Cs2KCmI6 (Fm-3m, #225); HSE06; theoretical band gap 4.31 eV
LaBi3Mn4O12 (Pm, #6); HSE06; theoretical band gap 1.60 eV